rev-vdW-DF2 run on β-Si3N4(0001) with 6.0 NH2/nm² and 6.0 NH/nm², band of the antisymmetric N-H stretch of weakly hydrogen-bonded NH2 bonded to Si (5 modes per cell) at the reacting site before the step Ru(dmbd)(CO)3 → Ru(dmbd)(CO)2* + CO (dmbd = 2,3-dimethylbutadiene), A_cell = 1.5 nm² (remark: not checked against measurements) finished: integrated IR absorption intensity per cell, polarised along the surface normal = 18 km/mol
PBEsol run on (101)-oriented alpha-cristobalite SiO2 with 4.9 Q3 Si-OH surface sites per nm², band of the bend of OH bonded to Si (mixed with the Si-O stretch of OH bonded to Si; motion of the slab's own bonds; 3 modes per cell) at the reacting site after the step Ga-O-H* + HfCl4 → Ga-O-HfCl3* + HCl (earlier: GaMe3 binds at O-H and loses Me as CH4, then H2O replaces the grafted group's Me with OH, releasing CH4 (twice)), A_cell = 1.6 nm² (remark: not checked against measurements; another conformer than in r2SCAN+rVV10; the product may have lower forms) finished: integrated IR absorption intensity per cell, polarised along the surface normal = 110 km/mol